Calculated properties

Q: What does DFT (r2SCAN) give for C at a substitutional site complexed with interstitial H in diamond-cubic germanium (space group Fd-3m) (at the experimental lattice parameters, charge state -1)?
A: The Bader charge of Ge (mean over 3 atoms 2.1 Å from the defect's centre) is 0.36 e, the Bader charge of Ge (mean over 4 atoms 3.2 Å from the defect's centre) is -0.02 e, the Bader charge of Ge (mean over 3 atoms 3.8 Å from the defect's centre) is -0.01 e, the Bader charge of Ge (mean over 4 atoms 4.0 Å from the defect's centre) is 0.00 e, the Bader charge of Ge (mean over 3 atoms 4.9 Å from the defect's centre) is -0.02 e and the Bader charge of Ge (one atom 5.3 Å from the defect's centre) is -0.01 e.